Computed values

Task: estimate the r2SCAN+rVV10 result for the ligand transfer F* + SiHCl(CH3)2 → Cl* + SiHF(CH3)2, which hands Cl to a top Sc atom (originally bonded to 5 F) on ScF₃(100) at its fivefold site (1.62 nm² cell).
Answer: TS Bader partial charge on the reacting Sc atom 2.25 e, TS Bader partial charge on the reacting F atom -0.84 e, TS Bader partial charge on the reacting Si atom 2.93 e and TS Bader partial charge on the reacting Cl atom -0.70 e